DFT-HSE06 predicts that CsPbTlCl6 in P312 (+2% biaxial strain in the (11-20) plane, other dimensions held) has a calculated band gap of 3.02 eV. SCAN+rVV10 predicts that BaAuCdGe₂ in I4̄m2, no. 119 has a formation energy of -0.56 eV/atom. vdW-DF gives IrPtO4 in Cmmm a volume of 11.5 Å³/atom. DFT-PBEsol gives Hf2Al in P63/mmc a volume of 19.3 Å³/atom.